At the LDA level, Cl6TlW (space group F-43m) shows a cell volume per atom of 25.4 A^3/atom.